DFT results

Formula; Symmetry; System; Functional; Remark; Substitution energy E_sub [eV]
MoRe3S4Te4; R3m; Bi substituting for Mo, 1 in 4; GGA-PBEsol; -; 3.54
In2Fe2CSe; P4mm; S substituting for Se, 1 in 4; PET-OMat-S (machine-learned potential); -; -0.27
SnSi2N4; P21/m, #11; silicon-site antimony (site 2 of 2), 1 in every 8 substituted; AM05; doubtful: it includes the strain energy of another functional's geometry; 5.65
NbNiAl2; I-4m2, #119; aluminum-site gallium (site 2 of 2), 1 in every 18 substituted; r²SCAN; -; 0.10